Calculated properties

tetragonal Au6 Ga1 Mg1 in P4/mmm; r²SCAN; per-atom electron population of the occupied Au(5d) states: 9.7; occupied Au 5d band centre relative to EF: -4.77 eV; per-atom electron population of the occupied Ga(4s) states: 1.5; occupied Ga 4s band centre relative to EF: -6.35 eV; per-atom electron population of the occupied Ga(4p) states: 2.5; occupied Ga 4p band centre relative to EF: -4.17 eV
Al2GeO4(OH)2 in C2/c; r²SCAN; electron density-of-states effective mass: 0.45 mₑ; effective density of states in the conduction band at 300 K: 7.6e+18 cm⁻³; gap to the next-higher conduction band: 1.43 eV; effective mass (holes): 10 mₑ; density of states effective mass of holes: 26 mₑ; Nv at 300 K: 3.2e+21 cm⁻³